First-principles data

Within DFT-LDA, a neutral Te vacancy in a sheet of HfTe2 (36-atom cell) is found to have an E_vac − EF of 4.87 eV.

intermetallic PtAuMg6 in P-6m2, no. 187 was studied in EAM (force field), where its atomic volume equals 20.3 A^3/atom.

A neutral N vacancy (site 3 of 3) in Ti6CN5 in P-1 (24-atom cell) was studied in DFT (PBEsol), where its density of states within about 0.4 eV of the Fermi energy equals 0.378 states/eV per atom.

Within AM05, a sheet of GaBi2SbTe6 is found to have an ionization potential (IP) of 4.92 eV.

Within DFT (PBEsol), a (100)-oriented Al5P3Sb2 surface in I-4m2, no. 119 (8.1 Å thick) is found to have a mean nearest-neighbour distance of 2.410 Å, a film thickness measured between the outermost atomic centers of 7.474 Å and a closest atom–atom distance of 2.337 Å.

Within vdW-DF-cx, CoSBr in Pmmn, no. 59 is found to have a density of states within about 0.2 eV of the Fermi energy of 0.261 states/eV per atom.

Within r2SCAN meta-GGA, Pd substituting for Li in Li2CdMn3O8 in R-3m (1 in 4) (remark: doubtful) is found to have a total spin moment per cell of 17 Bohr magnetons and a largest single-site spin moment (m_max) of 2.623 Bohr magnetons.

A neutral O self-interstitial (O_i) in α-LiSiNO (32-atom simulation cell) was studied in HSE06@PBE, where its calculated largest Eg near the Fermi energy equals 6.482 eV and its calculated energy of the lowest unoccupied state relative to the highest occupied state equals 6.482 eV.

A (001) film of CdIn2 (about 8 Å thick ({111} on the underlying cubic axes), with Al for the outermost In) was studied in DFT (PBEsol), where its mean nearest-neighbour distance equals 2.980 Å, its thickness d from the bottommost to the topmost atom equals 4.569 Å and its nearest-neighbour distance from a substitution site to the rest of the slab equals 2.980 Å.

Within DFT (PBE), a neutral Ta vacancy (VTa) in NaLiTaNbO6 in R3, no. 146 (40-atom simulation cell) is found to have a calculated largest Eg near the Fermi energy of 2.785 eV and a calculated energy of the lowest unoccupied state relative to the highest occupied state of 0.000 eV.

Within PET-OMat-S (machine-learned potential), a neutral monovacancy (VFe) in bcc iron in Im-3m, no. 229 (relative to the pure elements, supercell of 32 atoms) is found to have an E_f of 2.24 eV. Experimentally, Fe (α, Im-3m) has a vacancy formation energy of 1.6 eV (ferromagnetic).

intermetallic LaTiAl4 in P6/mmm, no. 191 was studied in DFT (PBEsol), where its cell length a equals 4.450 Å, its lattice constant c equals 6.873 Å, its density equals 4.151 g/cc, its mean nearest-neighbour distance equals 2.746 Å and its closest atom–atom distance equals 2.569 Å.

Within DFT (PBE), the (100) surface of θ-Al2Cu in I4/mcm (12.1 Å film) (remark: doubtful) is found to have a density of states within about 0.2 eV of the Fermi energy of 0.375 states/eV per atom.

Within r2SCAN meta-GGA, the (11-20) surface of Mg3SSeTe in P3m1 (6.4 Å film) (remark: doubtful: it includes the strain energy of another functional's geometry) is found to have an E_surf of 0.47 J/m2.

Within HSE06 hybrid DFT, the (11-20) surface of MgZnO2 in P3m1 (8.2 Å film) is found to have an electron affinity χ of 3.19 eV.

A C-on-As substitution (CAs) (site 1 of 2) in In4NAs2Sb in Pmm2, no. 25 (C doping level: 25%) was studied in DFT-LDA, where its density of states within about 0.4 eV of the Fermi energy equals 0.217 states/eV per atom.

AuCuSn2 in Pnnm was studied in DFT (PBEsol), where its formation enthalpy equals -0.14 eV per atom.

Within DFT (PBE), the (100) surface of Ge4Si in C2/m (17.4 Å film, hydrogen-capped) is found to have a slab thickness between the outermost non-H nuclei of 16.24 Å and a d_min (non-H atoms only) of 2.367 Å.

Within DFT (PBEsol), a Ge-on-Si substitution (GeSi) in titanium monosilicide in Cmmm, no. 65 (Ge doping level: 25%) is found to have a density of states within about 0.4 eV of the Fermi energy of 0.613 states/eV per atom.

Within DFT (PBEsol), a neutral O vacancy (VO) (site 1 of 6) in hafnium zirconium oxide HfZr3O8 in Amm2, no. 38 (24-atom simulation cell) is found to have a maximum atomic displacement in the host lattice of 0.145 Å.

Within r2SCAN+rVV10, neutral interstitial H (H_i) in 4H-germanium in P63/mmc, no. 194 (relative to the pure elements, supercell of 72 atoms) (remark: doubtful: it includes the strain energy of another functional's geometry) is found to have an E_f of 1.46 eV.

Within DFT (PBEsol), a (311)-oriented face-centered cubic magnesium metal surface (9.5 Å thick) is found to have an E_vac − EF of 3.70 eV. Experimentally, Mg (P63/mmc) has a work function of 3.6 eV (thermionic or photoelectric).

Within PET-OMat-S (machine-learned potential), a (11-20)-oriented Al2NP surface in P3m1, no. 156 (3.5 Å thick) is found to have an E_surf of 0.35 J/m2.

Fe2CoPt2MnNi2 in C2/m, no. 12 was studied in r2SCAN meta-GGA, where its density of states within about 0.4 eV of the Fermi energy equals 0.588 states/eV per atom, its spin polarization near the Fermi level equals -49.89 % and its largest single-site spin moment (m_max) equals 3.721 Bohr magnetons.

Within DFT (PBEsol), P substituting for Si in ε-FeSi in P213 (12.5% P) is found to have a total spin moment per cell of 1 Bohr magnetons and a largest single-site spin moment (m_max) of 0.165 Bohr magnetons.

Within HSE06 hybrid DFT, a 2D sheet of cadmium manganese chloride CdMnCl4 in C2/m, no. 12 (2L) is found to have an electron affinity χ of 3.40 eV.

Within DFT-LDA, a (110)-oriented indium surface in Im-3m, no. 229 (13.1 Å thick) is found to have an E_vac − EF of 3.91 eV. Measurements on In (phase not stated) find a work function of 4.12 eV (polycrystal or average over low-index faces).

Within DFT (PBEsol), the hafnium cobalt silicide Hf3Co2Si3 in Cmcm, no. 63 is found to have a formation enthalpy of -0.91 eV per atom.

Within r2SCAN meta-GGA, a neutral Ga vacancy (VGa) in fluorite-type PtGa2 (24-atom simulation cell) (remark: doubtful) is found to have a density of states within about 0.4 eV of the Fermi energy of 0.355 states/eV per atom.

Within r2SCAN meta-GGA, intermetallic Pd2AuCu3Sn6 in R3, no. 146 is found to have an atomic volume of 19.9 A^3/atom.

a (100)-oriented rubidium aluminate surface in Pna21, no. 33 (8.5 Å thick) was studied in r2SCAN meta-GGA, where its ionization potential (IP) equals 3.28 eV.

A 2D sheet of 2H-tungsten telluride (3L) was studied in DFT-LDA, where its directionally averaged hole effective mass (harmonic mean) equals 0.419 mₑ.